Simulation summary

Task: estimate the r2SCAN molecular dynamics result for the recoil ejection of WF from the surface of clean W(110) + 4.7 F/nm² (whole WF group kicked away from the surface along its normal, ligands shared with neighbours included, 10 W-W, 1 W-F and 1 F-W surface bonds, W 1.52 Å below the topmost atom, 0.85 nm² slab cell at 0 K, single trajectory, 11.75 eV recoil).
Answer: WF restoring force (t = 16.11 fs) 3.91 eV/Å, WF restoring force (t = 33.52 fs) 4.19 eV/Å, WF restoring force (t = 51.32 fs) 3.54 eV/Å, WF restoring force (t = 74.58 fs) 3.45 eV/Å, WF restoring force (t = 98.11 fs) 2.85 eV/Å and WF restoring force (t = 132.54 fs) 2.18 eV/Å